Computed values

r²SCAN run on La3TeO7 (Cmcm) finished: plasma frequency = 1.53 eV, rms Fermi velocity = 3.71 ×10⁵ m/s, resistivity times mean free path = 81.0 ×10⁻¹⁶ Ω m², lowest plasma frequency = 0.33 eV, highest plasma frequency = 2.59 eV, resistivity times mean free path along best axis = 28.5 ×10⁻¹⁶ Ω m²
r²SCAN run on Zr3Rh2PdIn2Al (Amm2) finished: permittivity at 633 nm (ε1) = 4.9, permittivity at 633 nm (ε2) = 25
r²SCAN+rVV10 run on Cs2MgZnAs2 (Ibam) finished: theoretical least direct gap = 0.96 eV
r²SCAN with spin–orbit coupling run on C13H11N3O7 (P2_1) finished: r2SCAN gap with the coupling = 1.85 eV
r²SCAN+U+rVV10 run on RbBiNiBr6 (P312) finished: nearest neighbours (Ni–Br) = 2.58 Å, nearest neighbours (Bi–Br) = 2.86 Å, nearest neighbours (Rb–Br) = 3.36 Å
r²SCAN+rVV10 run on Sr4BiAt5 (C2/m) finished: volume = 46.0 Å³/atom
r²SCAN shifted to the HSE06 gap with spin–orbit coupling run on SrAgBiF6 (P4_2nm) finished: onset of direct absorption at 1 per μm = 4.61 eV, theoretical onset above band gap = 0.10 eV, onset of direct absorption at 10 per μm = 4.79 eV, direct absorption at 589 nm = 0.00 per μm, efficiency of an ideal solar cell 0.5 μm thick by direct absorption = 0.0 %
r²SCAN+rVV10 run on RbAg2SbS4 (P3221) finished: elastic constant (C11) = 56.7 GPa, elastic constant (C12) = 30.5 GPa, elastic constant (C13) = 27.3 GPa, elastic constant (C33) = 54.1 GPa, elastic constant (C44) = 15.3 GPa, elastic constant (C14) = -0.6 GPa
r²SCAN+rVV10 run on La6CoBr10 (P-1) finished: energy above hull = 12 meV/atom, cohesive energy = 4.51 eV/atom, density = 5.11 g/cm³
r²SCAN+rVV10 run on Rb2NaBi (P63/mmc) finished: quadrupole coupling size (Na) = 4.11 MHz, highest NQR line (Na) = 2.06 MHz, field gradient Vzz (Bi) = -1.65 ×10²¹ V/m², field gradient's asymmetry (Bi) = 0.00, quadrupole coupling size (Bi) = 16.9 MHz, highest NQR line (Bi) = 2.81 MHz
r²SCAN run on YScGa6 (P-6m2) finished: interband ε2 (0.5 eV) = 66, interband ε2 (0.75 eV) = 35, interband ε2 (1 eV) = 40, interband ε2 (1.25 eV) = 50, interband ε2 (1.5 eV) = 47, interband ε2 (2 eV) = 41
r²SCAN run on VCo2Ni2 (C2/m) finished: nearest neighbours (Co–Co) = 2.39 Å, nearest neighbours (Co–Ni) = 2.45 Å, nearest neighbours (V–Co) = 2.48 Å
r²SCAN run on Cr3Rh2Ir3 (Immm) finished: wavelength (dip in reflectance) = 520 nm, reflectance (dip in reflectance) = 62 %
r²SCAN run on PtAuZn6 (C2/m) finished: width of hyperbolic range = 0.00 eV, mean interband ε2 from 800 to 2500 nm = 41
HSE run on CaBePH (P3m1) finished: theoretical least direct gap = 3.06 eV, theoretical band gap with spin-orbit coupling = 1.81 eV
r²SCAN run on SrMgAu2 (R-3m) finished: mean Bader basin volume (Sr) = 20.4 Å³, mean Bader basin volume (Mg) = 7.7 Å³, mean Bader basin volume (Au) = 35.5 Å³